N vacancy close to the interface between SiO$_{2}$ and the underlying Si$_{3}$N$_{4}$, at a depth of 0.7 Å in amorphous Si$_{3}$N$_{4}$ from interface 1, 3-fold coordinated by Si by HSE06 (remark: one site in one model; the defect moves or rebonds away from this site; this method missed its lab check) => transition level above valence band of amorphous Si3N4 (+1/-1) 3.11 eV, transition level below conduction band of amorphous Si3N4 (+1/-1) 1.33 eV, transition level above valence band of amorphous SiO2 (+1/-1) 5.53 eV, transition level below conduction band of amorphous SiO2 (+1/-1) 1.94 eV
near-interface N dangling bond with mixed back bonds (two Si, one Ga) for Si$_{3}$N$_{4}$ on polar-oriented Al$_{0.25}$Ga$_{0.75}$N, 1.1 Å into the amorphous Si3N4 from interface 1, the metal face, (0001), of Al0.25Ga0.75N against Si3N4 by HSE06 (remark: one site in one model; this method missed its lab check) => transition level above valence band of amorphous Si3N4 (0/-1) 1.05 eV, transition level below conduction band of amorphous Si3N4 (0/-1) 3.39 eV
V_N defect in the interface region of Si$_{3}$N$_{4}$ on Si(001), at a depth of 3.7 Å in amorphous Si$_{3}$N$_{4}$ from interface 1, 3-fold coordinated by Si by HSE06 (remark: one site in one model; this method missed its lab check) => transition level above valence band of amorphous Si3N4 (0/-1) 2.17 eV, transition level below conduction band of amorphous Si3N4 (0/-1) 2.27 eV
an N vacancy near the interface of amorphous Al2O3 on amorphous Si3N4, 0.2 Å into the amorphous Si3N4 from interface 2, at a site bonded to 2 Al + 2 Si by HISS (remark: one site in one model; a metastable level in HSE06; the same calculation in HSE06 missed its lab check) => transition level above valence band of amorphous Si3N4 (+1/0) 2.00 eV